α-cristobalite SiO2(101) with 4.9 single silanols per nm², reaction O-BCl2* + N2H4 → O-BCl(NHNH2)* + HCl (co-reactant's ligand exchange; following O-H* + BCl3 → O-BCl2* + HCl; the grafted B is bonded to one O of the surface), 1.63 nm² cell by r²SCAN+rVV10 => newly formed B–N bond distance in the final state 1.39 Å